DFT results

Task: estimate the SCAN result for a Va_Si× center (site 2 of 2) in alpha-Si₃N₄ (silicon-rich, 28 atoms/cell) (remark: doubtful: it includes the strain energy of another functional's geometry).
Answer: formation energy 11.59 eV

Task: estimate the r²SCAN result for a neutral Hf vacancy in HfZr (P-6m2) (36-atom cell, Hf-rich).
Answer: formation energy 2.48 eV

Q: What does PBE give for a Va_Ge× center (site 7 of 7) in monoclinic Ge₇Si₃ (Cm) (germanium-rich, 30 atoms/cell) (remark: doubtful)?
A: The formation energy is 2.14 eV.

Task: estimate the r²SCAN result for a neutral Ti vacancy in TiPdSi2 (Pmn21) (32-atom cell, from the pure elements) (remark: doubtful: it includes the strain energy of another functional's geometry).
Answer: formation energy 1.66 eV

Task: estimate the PET-OMat-S (machine-learned potential) result for a Va_Ge× center (site 8 of 9) in monoclinic SnGe₃ (Cm) (tin-rich, 24 atoms/cell).
Answer: formation energy 2.14 eV

Q: What does PET-OMat-S (machine-learned potential) give for a Va_N× center (site 3 of 4) in trigonal Sn₃N₄ (P31c) (nitrogen-rich, 28 atoms/cell)?
A: The formation energy is 0.86 eV.

Q: What does vdW-DF-cx give for a neutral Mo vacancy in 2H-MoSe2 (P63/mmc) (24-atom cell, Mo-rich) (remark: doubtful: it includes the strain energy of another functional's geometry)?
A: The formation energy is 5.24 eV.

Task: estimate the optB88-vdW result for a Cuᵢ× center in trigonal Ga₂AsSb (P3m1) (pure-element reservoirs, 36-atom supercell) (remark: doubtful: it includes the strain energy of another functional's geometry).
Answer: formation energy 1.76 eV

Q: What does rVV10 give for a neutral In interstitial in In2ScGaO6 (R3) (40-atom cell, from the pure elements) (remark: doubtful: it includes the strain energy of another functional's geometry)?
A: The formation energy is 7.25 eV.

Q: What does PBE give for a Co_Ni× center in tetragonal NiCoSi₄ (P4/mmm) (pure-element reservoirs, 24-atom supercell)?
A: The formation energy is -0.25 eV.

Q: What does PBE give for a neutral S vacancy in Zn2SSe (P-4m2) (under -1% of biaxial strain in the (001) plane, 32-atom cell, from the pure elements)?
A: The formation energy is 3.53 eV.

Task: estimate the PBEsol result for a Nᵢ× center in tetragonal Ga₂NAs (P-4m2) (pure-element reservoirs, 32-atom supercell).
Answer: formation energy 0.41 eV

Task: estimate the PET-OMat-S+D3(BJ) (machine-learned potential) result for a Va_Al× center in rhombohedral Ti₂AlCuO₆ (R3) (pure-element reservoirs, 40-atom supercell).
Answer: formation energy 6.49 eV

Q: What does PBEsol give for a Va_Al× center in cubic AlSb (antimony-rich, 32 atoms/cell)?
A: The formation energy is 2.48 eV.

Task: estimate the RPBE result for a neutral H vacancy in LuSH (P4/nmm) (24-atom cell, from the pure elements) (remark: doubtful: it includes the strain energy of another functional's geometry).
Answer: formation energy 0.97 eV

Q: What does PW91 give for a C_Si× center (next to 4 Ge) in trigonal Ge₅Si₂C (P3m1) (biaxial ε∥ = -0.5%, (0001) plane in the ordered lattice's basis, cell size 32 atoms, μi at pure-element values) (remark: doubtful: it includes the strain energy of another functional's geometry)?
A: The formation energy is 1.09 eV.